First-principles data

Zn3SeTe2 (P6_3mc, hexagonal) / HSE06 / me*: 0.14 m₀
CaSrGe (F-43m, cubic) / LDA / me*: 0.47 m₀
ordered Cd0.6Zn0.4S0.2Te0.8 (Imm2, orthorhombic) / HSE06 / me*: 0.12 m₀
CuAg2AsO4 (P1, triclinic) / HSE06 / me*: 0.59 m₀
CsO4I (F-43m, cubic) / LDA / me*: 0.42 m₀
LiZnBO3 (P-1) / r2SCAN / me*: 0.52 m₀
ordered ZnSn0.5Si0.5N2 (I-4, tetragonal) / BLYP / me*: 0.17 m₀
BaN6 (Fddd) / r2SCAN / me*: 0.84 m₀
Ga2PbTe4 (Cccm, orthorhombic) / r2SCAN / me*: 0.28 m₀
ordered Ba0.5Ca0.5SnO3 (Imm2, orthorhombic) / TASK / me*: 0.35 m₀
SnBaKRbI6 (R3, rhombohedral) / SG4 / me*: 0.81 m₀
Y2SiGeO7 (P21/m) / PBEsol / me*: 0.51 m₀